## MgHgMo2N4 (space group P-3m1, No. 164)
optB88-vdW results
remark: doubtful: it includes the strain energy of another functional's geometry
heat of formation: -0.78 eV per atom

## ScAlB4 (space group P6/mmm, No. 191), 2/2 SL
r2SCAN results
heat of formation: -0.49 eV per atom

## Ir5LiAl4 (space group P4/mmm)
LDA results
remark: doubtful: it includes the strain energy of another functional's geometry
heat of formation: -0.80 eV per atom

## 1T-TiSe2
rVV10 results
heat of formation: -1.08 eV per atom